First-principles data

crystal & symmetry & system & functional & a-axis κ$_{ph}$ within one 100 nm crystallite [W/(m·K)] & b-axis lattice thermal conductivity of a single 100 nm grain [W/(m·K)] & single-grain lattice thermal conductivity κ$_{l}$ (c axis, 100 nm grain) [W/(m·K)] \\
\hline
SnGe$_{2}$O$_{4}$ & P4$_{2}$/mbc & T = 600 K & r2SCAN & 2.5 & 2.5 & 4.0 \\
Zr$_{2}$La$_{2}$O$_{7}$ & C2/m & T = 600 K & r2SCAN & 2.5 & 1.9 & 2.1 \\
GaInMnO$_{4}$ & Imma & T = 600 K & r²SCAN+U & 4.7 & 5.4 & 4.7 \\
GdBa$_{2}$Cl$_{7}$ & P2$_{1}$/c & T = 300 K & r²SCAN+rVV10 & 0.60 & 0.56 & 0.63 \\
Fe$_{3}$BO$_{3}$F$_{3}$ & P6$_{3}$/m & T = 300 K & r²SCAN+U & 2.5 & 2.5 & 5.4 \\
WCrO$_{4}$ & Cmmm & T = 600 K & r²SCAN+U & 8.7 & 7.4 & 18 \\
LSO (Lu$_{2}$SiO$_{5}$) & - & T = 600 K & r2SCAN & 1.7 & 1.7 & 1.6 \\
Cr$_{2}$AlInO$_{6}$ & R3 & T = 300 K & r²SCAN+U & 7.4 & 7.4 & 7.6 \\
ordered CaSe$_{0.2}$S$_{0.8}$ & C2/m & T = 600 K & r2SCAN & 3.3 & 4.1 & 3.2 \\
CrAsTe & Pca2$_{1}$ & T = 600 K & r2SCAN & 4.2 & 3.9 & 4.4 \\
InSbSe & Pm & T = 300 K & r²SCAN+rVV10 & 1.2 & 4.6 & 0.62 \\
trigonal Fe$_{3}$B$_{7}$O$_{13}$Cl boracite & - & T = 300 K & r²SCAN+U & 4.9 & 4.9 & 5.4 \\
CaVC$_{2}$O$_{6}$ & R$\bar{3}$ & T = 600 K & r²SCAN+U & 3.3 & 3.3 & 2.6 \\
YAsP$_{4}$ & P2$_{1}$/m & T = 300 K & r2SCAN & 3.5 & 5.2 & 4.9 \\
Ca$_{3}$P$_{4}$ & Fdd2 & T = 600 K & r2SCAN & 1.5 & 1.5 & 1.5 \\
calcium ferrite-type Al$_{2}$CaO$_{4}$ & - & T = 600 K & r2SCAN & 4.5 & 9.6 & 4.3 \\
YCuO3 & Pnma & at 600 K & r2SCAN & 2.4 & 5.6 & 3.4 \\
ZnIrAsO6 & P-31c & at 600 K & r2SCAN & 3.3 & 3.3 & 1.7 \\
huntite-type YGa3(BO3)4 & R32 & at 300 K & r2SCAN & 3.7 & 3.7 & 4.9 \\
Ga$_{2}$Se$_{2}$S & Imm2 & T = 300 K & r²SCAN+rVV10 & 9.8 & 4.0 & 3.7 \\
MoCrSiO$_{6}$ & P4$_{2}$nm & T = 600 K & r²SCAN+U & 8.5 & 8.5 & 7.9 \\
Eu2HoTaO6 & P21/c & at 600 K & r2SCAN & 1.8 & 1.8 & 1.8 \\
AlSr$_{3}$P$_{3}$ & Cmce & T = 300 K & r²SCAN+rVV10 & 1.5 & 1.5 & 1.6 \\
W$_{2}$InNaO$_{8}$ & P2/c & T = 600 K & r2SCAN & 1.1 & 1.4 & 2.6 \\
NiFe$_{2}$P$_{2}$O$_{8}$ & P2$_{1}$/c & T = 600 K & r²SCAN+U & 2.4 & 3.2 & 2.4 \\
cotunnite-type SrH$_{2}$ & Pnma & T = 300 K & r2SCAN & 5.8 & 7.2 & 5.8 \\
calcium-ferrite-type Cr$_{2}$CaO$_{4}$ & - & T = 600 K & r²SCAN+U & 4.9 & 11 & 5.5 \\
NbMnBa$_{2}$O$_{6}$ & C2/c & T = 300 K & r²SCAN+U & 4.0 & 3.3 & 3.7 \\
Sr$_{6}$N$_{2}$Te$_{3}$ & I4/mmm & T = 300 K & r²SCAN+rVV10 & 2.2 & 2.2 & 0.84 \\
USb$_{2}$O$_{6}$ & C2/m & T = 600 K & r²SCAN+rVV10 & 1.8 & 4.2 & 0.99 \\
BiGa$_{3}$B$_{4}$O$_{12}$ & R32 & T = 300 K & r2SCAN & 4.4 & 4.4 & 4.6 \\
Mn$_{4}$SiO$_{7}$ & P6$_{3}$ & T = 600 K & r²SCAN+U & 1.5 & 1.5 & 3.2 \\